{"formula": "rhombohedral Pt₂NiAl₃", "sg": "R3m", "case": "-0.5% (112̄0) biaxial strain", "xc": "mBEEF", "calculated VBM–CBM gap [eV]": 0.00}